Calculated properties

Q: What does r2SCAN give for orthorhombic Ho₃GaO₆ (Cmc2₁) (T = 600 K)?
A: The lattice thermal conductivity (kL) is 3.1 W/(m·K), the isotope-pure lattice thermal conductivity (LTC) is 3.1 W/(m·K), the lattice thermal conductivity at a crystallite size of 100 nm is 2.3 W/(m·K), the phononic thermal diffusivity is 1.0 mm²/s, the CV per unit volume is 2.99 MJ/(m³ K) and the mode-heat-capacity-weighted average anharmonic linewidth as a percentage of frequency is 4.0.

Task: estimate the r2SCAN+rVV10 result for InCrSe3 (Pnma) (at 300 K).
Answer: lattice thermal conductivity (kL) 5.9 W/(m·K), isotope-pure lattice thermal conductivity (LTC) 6.0 W/(m·K), lattice thermal conductivity at a crystallite size of 100 nm 3.2 W/(m·K), phononic thermal diffusivity 3.9 mm²/s, CV per unit volume 1.51 MJ/(m³ K) and mode-heat-capacity-weighted average anharmonic linewidth as a percentage of frequency 1.1